Calculated properties

| Crystal | Symmetry | System | Functional | Remark | Result |
|---|---|---|---|---|---|
| scission of the Si-N bond of Si(NH2)3-N(SiH3)2 (a Si3N4 model cluster) by H2PO4⁻ in aqueous solution | - | 3 further explicit waters, etchant at 1 mol/L, associative path | ωB97M-V/SMD//B3LYP-D4 | this method missed its lab check; probably overstates the barrier, as another protonated group would leave first; ωB97M-V's Si-N barriers are far below those from measured etch rates | Gibbs energy of activation at 25 °C taken as the largest increase from the reactants or any preceding minimum on or off the reaction path 51.8 kJ mol⁻¹; base-10 logarithm of the per-bond Eyring rate in s⁻¹ at 25 °C and an etchant concentration of 1 mol L⁻¹ 3.7 |
| hafnium orthosilicate | I4_1/amd | silicon vacancy, charge +1, spin 3/2, about Cs symmetry, nucleus: Si with 5 O at 1.65 to 1.78 Å, part of the defect, 3.28 Å from the atom with the most spin | PBEsol on HSE06 geometries | this charge is never the stable one; a lower, rearranged state exists; the state is in doubt; the ground state is unsure | net spin within the atom's Voronoi cell -0.012 electrons |
| the gas-phase dissociative electron attachment e⁻ + InMe3(NCMe) → InMe3⁻ + MeCN | - | NCMe: acetonitrile | B2GP-PLYP-D3(BJ)//ωB97X-D3(BJ) | not checked against measurements | thermochemical reaction threshold ΔE(0 K) 0.28 eV |
| amorphous In-Ga-Zn oxide (In:Ga:Zn = 2:1:1) | - | O atom (of a hydroxyl; neighbours Zn at 1.91 Å (which has 4 O), Zn at 2.00 Å (3 O); H at 0.979 Å; 0.98 Å from the defect) at interstitial H (charge -1; as a hydroxyl; nearest metals Zn at 2.5 Å, Zn at 2.6 Å, In at 2.6 Å, In at 2.8 Å and Ga at 2.8 Å) | DFT (r2SCAN) | such values missed their lab check; a learned potential made the glass; metals trap two of the electrons, and in HSE06 such forms are almost never as stable as charge +1; includes a lasting rearrangement of the glass | oxygen-17 quadrupolar coupling C_Q -5.87 MHz; EFG tensor asymmetry 0.68 |
| zinc-blende boron phosphide | F-43m | molybdenum in an interstitial position | DD-RSH-CAM | a lower state may be missing; this method missed its lab check on levels | zero-phonon line energy E_ZPL for capture of an electron by the defect with charge +1 1.24 eV; structural relaxation energy after a defect of charge +1 captures an electron 0.13 eV; avg. phonon energy (e⁻ capture at q = +1) 50 meV; lower bound on the electron–phonon coupling strength (Huang–Rhys S) for electron capture at defect charge +1 2.7; classical nonradiative multiphonon (NMP) barrier for electron capture in charge state +1 2.29 eV; luminescence band maximum for radiative capture of an electron by the defect with charge +1 1.11 eV |
| AlClI3* → AlI3* + Cl* on the Al-terminated θ-CuAl2(001) surface | - | - | rev-vdW-DF2 | this method missed its lab check; an adsorbate has partly split; no saddle was found on the path; the top lies below the separated reactants or products | maximum energy along the proposed reaction path, relative to the adsorbed reactant -0.05 eV |
| bare W(110) | - | full inhibitor layer of diethyl sulfide (bound by Et2S → C2H5S* + C2H5*), 1.48 nm² cell, 2.7 molecules per nm² | RPBE//r2SCAN+rVV10 | r2SCAN+rVV10 missed its lab check on layers' densities and losses | mean energy of reaction per molecule -1.39 eV; energy change on re-adsorption of the most loosely bound inhibitor molecule -0.84 eV |
| gaseous Ge(OEt)2 | - | - | PBE0-D3(BJ) | - | r_min(Ge–O), centre to ligand 1.769 Å; maximum Ge-O distance between the central atom and its ligands 1.794 Å; IAO charge on the central Ge 0.81 e; net atomic charge of the central germanium atom by Bader partitioning 1.27 e |
| NbPtSi | Pnma | r2SCAN structure, axes b < a < c | r2SCAN+SOC + Boltzmann transport with a constant mean free path | not checked against measurements | transverse Lorentz-force magnetoresistance Δρ/ρ (mean over three axes, B × MFP = 100 T nm) 3.6 %; transverse Lorentz-force magnetoresistance Δρ/ρ (mean over three axes, B × MFP = 1000 T nm) 86 %; orbital Δρ∥/ρ0 averaged over three axes at Bℓ = 100 T·nm 1.4 %; orbital Δρ∥/ρ0 averaged over three axes at Bℓ = 1000 T·nm 24 % |
| gas-phase dissociative electron attachment e⁻ + PMe3 → PMe2 + CH3⁻ | - | - | r2SCAN-D4//ωB97X-D3(BJ) | not checked against measurements | thermochemical reaction threshold ΔE(0 K) 2.95 eV |
| Al5W | P6_322 | (10-11) face, outer planes as cut: Al/Al/Al/Al at depths of 0.0/0.3/0.6/1.0 Å, number 2 by rising energy of 3 such terminations, which differ deeper down | r2SCAN+rVV10//rev-vdW-DF2 | not checked against measurements | surface energy σ (at mid-range chemical potentials) 1.81 J m⁻² |
| wurtzite Al0.67Sc0.33N with Ga on 16.7% of the cation sites | - | (0001) film at +1% biaxial strain, one quasi-random Al24Sc16Ga8N48 cell | DFT (r2SCAN) | the same calculation in r2SCAN+rVV10 missed its lab check | electromechanical coupling factor kt² 21.8 % |
| an antiparallel bilayer of HfSe2 in AbC AcB stacking | - | sites lettered from the bottom, anions in capitals, doped by two symmetric gates, carriers at 300 K, atoms held fixed | rev-vdW-DF2 with spin-orbit coupling | not checked against measurements; rough if the carriers fill a light pocket | EF − EV at p = 3×10¹³ cm⁻² -217 meV; EF − EV at p = 1×10¹³ cm⁻² -114 meV; EF − EV at p = 0.3×10¹³ cm⁻² -40 meV; EF relative to the CBM (ns = 0.3×10¹³ cm⁻²) -56 meV; EF relative to the CBM (ns = 1×10¹³ cm⁻²) -25 meV; EF relative to the CBM (ns = 3×10¹³ cm⁻²) 9 meV |
| adlayer of NO on the Si termination of TaSi2(10-12) | - | 1.53 nm² cell | rev-vdW-DF2 | the surface itself rearranges; at best metastable in rev-vdW-DF2; a forced packing, past saturation | Φ at 10.5 adsorbates per nm² 5.92 eV; q_Bader per adsorbate (average, 10.5 nm⁻²) -1.43 e |
| COOH* decomposition to CO* + OH* on an Al-terminated γ-TiAl(110) slab | - | - | r2SCAN+rVV10//rev-vdW-DF2 | not checked against measurements; the slab's lower magnetic state isn't used | energy change of the surface reaction, each species adsorbed on its own -1.45 eV |
| gaseous AlMe(NCO) | - | name: (isocyanato)(methyl)aluminium | ωB97M-V without VV10//ωB97X-D3(BJ) | - | dipole moment μ 2.86 D |
| gas-phase NH2⁺ formation via e⁻ + TaO(NH2)2 → TaO(NH2) + NH2⁺ + 2e⁻ | - | - | PBE0-D3(BJ)//ωB97X-D3(BJ) | not checked against measurements | thermochemical reaction threshold ΔE(0 K) 15.71 eV |
| an isolated pair of neutral Cs and W atoms | - | lowest electronic state found, relative to the separate atoms | scalar-relativistic Hartree-Fock | not checked against measurements; lacks spin-orbit coupling, which matters here | pair potential V(r) at r = 2 Å 8.541 eV; pair potential V(r) at r = 2.2 Å 4.695 eV; pair potential V(r) at r = 2.4 Å 2.745 eV; pair potential V(r) at r = 2.6 Å 1.659 eV; pair potential V(r) at r = 2.8 Å 0.997 eV |
| an isolated pair of neutral F and Cs atoms | - | lowest electronic state found, relative to the separate atoms | scalar-relativistic LDA | not checked against measurements | pair potential V(r) at r = 0.2 Å 8845.1 eV; pair potential V(r) at r = 0.25 Å 5442.4 eV; pair potential V(r) at r = 0.3 Å 3600.9 eV; pair potential V(r) at r = 0.35 Å 2509.0 eV; pair potential V(r) at r = 0.4 Å 1789.8 eV; pair potential V(r) at r = 0.45 Å 1292.5 eV |
| Al(N(CH3)2)(dmap) adsorbed on Al/Ni-terminated NiAl(110) | - | dmap: 1-dimethylamino-2-propoxide | optB88-vdW//rev-vdW-DF2 | the same calculation in rev-vdW-DF2 missed its lab check | energy of formation from Al(s), CH4(g), H2O(g), NH3(g) and H2(g) 2.07 eV |
| neutral Si–N bond hydrolysis in Si(CH3)3–NHSiH3 (SiCN cluster model) in water | - | 3 further explicit waters, in pure water, direct path with no adduct | ωB97M-V/C-PCM//B3LYP-D4 | this method missed its lab check; ωB97M-V's Si-N barriers are far below those from measured etch rates | Δ‡G at 25 °C (greatest increase from the reactants or any preceding local minimum) 134.1 kJ mol⁻¹; decadic logarithm of the Eyring–Polanyi rate per bond in s⁻¹ at 25 °C in neat water -10.7 |
| amorphous In-Zn oxide (In:Zn = 1:1) | - | O atom (bonded to 2 In and 2 Zn; 2.74 Å from the defect) at an O vacancy holding one H (charge +1; as H on metal; the missing O was bonded to 1 In and 3 Zn; nearest metals Zn at 1.9 Å, Zn at 2.0 Å, Zn at 2.2 Å, In at 2.4 Å and Zn at 3.0 Å) | DFT (r2SCAN) | not checked against measurements; a learned potential made the glass; without the cell's charged background, about 0.2 eV higher per unit of positive charge; with the core hole its sign may differ | O 1s XPS binding energy shift (initial-state approximation) referenced to the mean of all O sites in the defect-free film 0.26 eV; initial-state contribution to the O 1s binding energy shift, referenced to the same atom with no defect present 0.35 eV |
| oxygen vacancy near the a-Al2O3/a-In3GaZn2O8 interface | - | 1.4 Å into the amorphous Al2O3 from interface 2, total charge +2, reaction: H in the O vacancy + H on a nearby anion → the vacancy + H2 | HISS | one path at one site in one model; the reactants have a lower arrangement; not checked against measurements | forward activation energy 1.36 eV |
| gaseous Mg(NHMe)2⁺ | - | doublet, cation of: bis(methylamido)magnesium | ωB97X-D3(BJ) | - | zero-point energy 2.879 eV |